1. ZnRh5Mg2Si2 (P4/mbm): r2SCAN V/N 14.5 Å^3/atom
2. ullmannite-type IrSbSe (P2_13): r2SCAN density-of-states mass of conduction electrons 5.5 m0, effective conduction band density of states (300 K) 3.2e+20 cm^-3, ΔE to next CB 0.00 eV, mh 0.46 m0, density-of-states mass md* for holes 2.5 m0, NV (300 K) 9.6e+19 cm^-3
3. RuPrSi2 (P2_1/m): r2SCAN 5d orbital population per Pr atom (occupied states) 2.3, normalized first moment of the occupied Pr 5d projected density of states about EF -2.53 eV, 4d orbital population per Ru atom (occupied states) 7.5, normalized first moment of the occupied Ru 4d projected density of states about EF -2.73 eV, 3p orbital population per Si atom (occupied states) 2.7, normalized first moment of the occupied Si 3p projected density of states about EF -3.43 eV
4. Sn2Pt2Ca (P2_1/m): r2SCAN D(EF) 0.39 per eV per atom
5. Y4ZnS2 (Cmcm): r2SCAN resistivity–mean free path product along the worst axis 38.6 ×10⁻¹⁶ Ω m²
6. Mn3FeCr8O16 (Cm): HSE06 theoretical Eg 2.88 eV
7. Zr5Sn3Sb (P63/mcm): r2SCAN interband ε2 averaged over 800–2500 nm 32
8. AlAgY6 (I4/mmm): r2SCAN resistivity–mean free path product along the worst axis 364 ×10⁻¹⁶ Ω m²
9. Sn5SbSe4 (I4/m): r²SCAN+rVV10 resistivity–mean free path product along the worst axis 33.3 ×10⁻¹⁶ Ω m²
10. MnBa4Sb3O12 (Im-3m): r²SCAN+U D(EF) 0.072 per eV per atom
11. Sc2NbAlB8 (P6/mmm): r2SCAN 3d orbital population per Sc atom (occupied states) 1.9, normalized first moment of the occupied Sc 3d projected density of states about EF -2.97 eV, 4d orbital population per Nb atom (occupied states) 4.0, normalized first moment of the occupied Nb 4d projected density of states about EF -4.06 eV, 3p orbital population per Al atom (occupied states) 1.4, normalized first moment of the occupied Al 3p projected density of states about EF -7.99 eV
12. AsTe3 (R-3m): r²SCAN+rVV10 principal component of the electric field gradient at the arsenic site -0.88 ×10²¹ V/m², electric field gradient asymmetry η at the arsenic nucleus 0.01, magnitude of CQ(As) 6.62 MHz, highest-frequency As NQR line 3.31 MHz
13. NbTa4Ti5 (C2/m): r2SCAN plasma frequency ωp 3.54 eV, RMS Fermi velocity 2.46 ×10⁵ m/s, figure of merit ρ0λ 10.4 ×10⁻¹⁶ Ω m², lowest Drude plasma frequency 2.71 eV, largest intraband plasma frequency 4.74 eV, figure of merit ρλ along the optimal transport axis 5.96 ×10⁻¹⁶ Ω m²
14. Ti3Se2 (I4/mmm): HSE06 theoretical Eg 0.00 eV
15. La6TeO12 (R-3): r2SCAN rigidity modulus 54.4 GPa, Young's modulus (Y) 143 GPa, Poisson's ratio σ 0.32, ρ_calc 6.23 g/cm3, bulk modulus (K) 129 GPa, AU 0.07
16. AlIr5Zr2 (Pbam): r2SCAN resistivity–mean free path product along the worst axis 28.0 ×10⁻¹⁶ Ω m²